Calculations on a neutral missing I atom (v_I) (next to 2 Ag) in Ag1 Ba1 I3 (No. 12) (cell size N_atoms = 30) with PBEsol yield a displacement d_max of the most displaced host atom of 1.628 Å.

With r2SCAN+rVV10, we obtain for a neutral Te interstitial in ZrPtSe2Te2 (P-3m1) (24-atom cell) a displacement d_max of the most displaced host atom of 0.361 Å.